First-principles data

Q: What does r2SCAN give for PbSO3 (space group Pnma)?
A: The electron effective mass is 1.10 m_e.

Q: What does r2SCAN+rVV10 give for Y3ScO4Br4 (space group Amm2)?
A: The electron effective mass is 3.30 m_e.

Task: estimate the r2SCAN+rVV10 result for Cs2Ac2PaSe6 (space group C2/m).
Answer: electron effective mass 4.00 m_e

Task: estimate the r2SCAN+rVV10 result for Cs2NaSe2 (space group C2/m).
Answer: electron effective mass 0.99 m_e

Task: estimate the r2SCAN+rVV10 result for Cs2RbAs (space group P6_3/mmc).
Answer: electron effective mass 0.21 m_e

Task: estimate the r2SCAN result for AgAlSe2 (space group P3m1).
Answer: electron effective mass 0.17 m_e

Task: estimate the r2SCAN+U result for PbMn3(CO3)4 (space group R32).
Answer: electron effective mass 3.40 m_e

Q: What does r2SCAN give for PdGeF6 (space group P-31c)?
A: The electron effective mass is 30.00 m_e.

Task: estimate the r2SCAN+U result for Bi2ZnMnO6 (space group R3).
Answer: electron effective mass 0.86 m_e

Q: What does r2SCAN give for BaPb(BO3)2 (space group R-3)?
A: The electron effective mass is 0.97 m_e.

Task: estimate the r2SCAN+rVV10 result for olivine-type Li2ZnI4.
Answer: electron effective mass 0.76 m_e

Q: What does r2SCAN give for Bi4TaO8Cl (space group P4/mmm)?
A: The electron effective mass is 0.33 m_e.

Q: What does r2SCAN+U give for Co3SnO8 (space group P6_3mc)?
A: The electron effective mass is 7.30 m_e.

Q: What does r2SCAN+U give for Li3Ni5OF11 (space group P1)?
A: The electron effective mass is 34.00 m_e.

Task: estimate the r2SCAN result for YBiO4 (space group I4_1/a).
Answer: electron effective mass 0.41 m_e

Q: What does r2SCAN+rVV10 give for C13H22SSi2 (space group P-1)?
A: The electron effective mass is 3.90 m_e.

Task: estimate the r2SCAN+rVV10 result for C16H15F3N2S (space group P-1).
Answer: electron effective mass 14.00 m_e

Task: estimate the r2SCAN+rVV10 result for Cs3Ce2DyS6 (space group C2/m).
Answer: electron effective mass 0.63 m_e

Q: What does r2SCAN give for CdTcO4 (space group C2/c)?
A: The electron effective mass is 6.30 m_e.

Q: What does r2SCAN give for Cs3PuNb2O8 (space group P-3m1)?
A: The electron effective mass is 9.80 m_e.

Q: What does r2SCAN+rVV10 give for Ag2HgSiTeSe3 (space group Cm)?
A: The electron effective mass is 0.12 m_e.

Q: What does r2SCAN give for Na2PbTeO6 (space group Pnn2)?
A: The electron effective mass is 0.42 m_e.

Q: What does r2SCAN+rVV10 give for KC2O4N5·2H2O (space group P1)?
A: The electron effective mass is 5.70 m_e.

Q: What does r2SCAN+rVV10 give for Rb2KZnBr5 (space group I4/mcm)?
A: The electron effective mass is 0.40 m_e.

Q: What does r2SCAN give for orthorhombic PrBO3?
A: The electron effective mass is 1.90 m_e.

Q: What does r2SCAN give for AgCO2 (space group P2_1/c)?
A: The electron effective mass is 3.70 m_e.

Task: estimate the r2SCAN result for AgPtSbS3 (space group P2_12_12_1).
Answer: electron effective mass 0.96 m_e

Task: estimate the r2SCAN+rVV10 result for C11H14ClN3O3S (space group P-1).
Answer: electron effective mass 9.00 m_e

Q: What does r2SCAN+rVV10 give for vacancy-ordered double perovskite Cs2TcCl6?
A: The electron effective mass is 3.50 m_e.

Task: estimate the r2SCAN+rVV10 result for KErMgCl6 (space group P-31c).
Answer: electron effective mass 2.70 m_e

Task: estimate the r2SCAN result for EuScSi2O7 (space group C2).
Answer: electron effective mass 13.00 m_e

Task: estimate the r2SCAN+rVV10 result for AsSeI (space group P2_1/c).
Answer: electron effective mass 0.62 m_e